V₃Mo(PO₄)₆ (#1) by r²SCAN+U and HSE06 → largest shear thickness coupling k2 0.3 %, largest clamped film e31f 0.23 C/m², largest harvesting figure 0.4 GPa